Computed values

When AgW3 [No. 71] is calculated with EAM (force field) (remark: doubtful: it relaxed to a cell whose proportions differ from the given one's by over 8%), the shear modulus (VRH average) is 112.8 GPa, the Hill Young's modulus E_H is 297.5 GPa, the Poisson's ratio (Voigt–Reuss–Hill average) is 0.319, the longitudinal sound velocity v_l (polycrystalline) is 5.074 km/s, the v_t (polycrystal) is 2.616 km/s and the elastic Debye temperature θ_D is 341.8 K.
We ran PBEsol on VBaO2H [No. 123] and found that its DOS near E_F (about ±0.2 eV) is 0.390 states/eV per atom, its spin polarization near E_F is 57.99 % and its maximum site-projected spin moment is 1.415 Bohr magnetons.
We ran PBEsol on GaIn5As2Sb4 [No. 8] and found that its E_form is -0.1 eV atom⁻¹.
When SnC5Si2 [No. 82] is calculated with r2SCAN, the mean atomic volume is 10 A^3/atom.
When SbGa3Se4Te2 [No. 8] is calculated with LDA, the mean atomic volume is 28 A^3/atom.
We ran r2SCAN on Cu3Ni2 [No. 164] and found that its lowest optical phonon frequency at Γ (imaginary shown as negative) is 86.36 1/cm.
We ran HSE06 on Y4Ti4Si3Ge [I4mm] and found that its DOS near E_F (about ±0.4 eV) is 0.687 states/eV per atom.
We ran PBEsol on In3GaSeS3 [Pm] (remark: doubtful: it relaxed to a cell whose proportions differ from the given one's by over 8%) and found that its reciprocal of the direction-averaged inverse hole effective mass is 0.407 m_e, its shear modulus (VRH average) is 21.82 GPa, its Hill Young's modulus E_H is 53.96 GPa, its Poisson's ratio (Voigt–Reuss–Hill average) is 0.236 and its longitudinal sound velocity v_l (polycrystalline) is 3.437 km/s.